1. orthorhombic SrLuCuS3 (Cmcm, #63): AM05 formation energy -1.7 eV per atom
2. SiGe (P-3m1): MACE-MPA-0 (machine-learned potential) elastic constant C44 39.59 GPa, Poisson's ratio (Hill average) 0.259, Vickers hardness (empirical estimate) 6.771 GPa, longitudinal speed of sound in a polycrystal 5.993 km/s, transverse speed of sound in a polycrystal 3.419 km/s, elastic Debye temperature 405.0 K
3. ε-FeSi (P213), -0.8% biaxial strain in the (001) plane: r2SCAN density 6.595 g/cm³, mean distance to the nearest neighbour 2.250 Å, shortest distance from Si to its first shell of neighbours 2.250 Å, longest distance from Si to its first shell of neighbours 2.730 Å, strain normal to the (001) plane 0.527 % [experiment: unstrained FeSi (P213): density 6.1 g/cm³]
4. cubic NiHfF6 (Fm-3m, #225): r2SCAN largest spin moment on one atom 1.804 μB
5. orthorhombic Nd2Mn3Ga9 (Cmcm, #63): PBE lattice constant a 13.10 Å, lattice constant b 7.612 Å, lattice constant c 9.894 Å
6. orthorhombic Ga6NP5 (C222, #21), (001) biaxial strain, ε_∥ = +2.4%, ε_⊥ = 0: PW91 calculated band gap 0.6 eV
7. B2 MgAg, +3% strain along the [110] axis, no transverse cell relaxation: PBE mean distance to the nearest neighbour 2.887 Å, shortest distance from Mg to its first shell of neighbours 2.887 Å, longest distance from Mg to its first shell of neighbours 2.945 Å
8. La2LuAlO6 (Pm): PBEsol mean distance from the Al site to its 7 nearest neighbours 2.247 Å
9. FeCo2Au4 (R-3m): PBEsol net magnetic moment 0.9 μB per atom
10. trigonal WReS2Se2 (P3m1, #156): PBE+D3(BJ) volume 18 Å³ per atom
11. monoclinic AgZn2InSe4 (Cm, #8): MACE-MPA-0 (machine-learned potential) bulk modulus 48 GPa
12. monoclinic In3AlSb4 (Cm, #8), Cm ordering, 38% unlike pairs: optB88-vdW (remark: doubtful: it includes the strain energy of another functional's geometry) energy relative to the Cm order with 42% unlike pairs -0.014 meV/atom